Calculations on Zn$_{4}$OTe$_{2}$S (P$\bar{4}$2m) with DFT (LDA) (remark: doubtful: it includes the strain energy of another functional's geometry) yield a ΔH$_{mix}$ relative to Zn$_{4}$OS$_{3}$ (P$\bar{4}$3m) and Zn$_{4}$OTe$_{3}$ (P$\bar{4}$3m) of 43.96 meV/atom.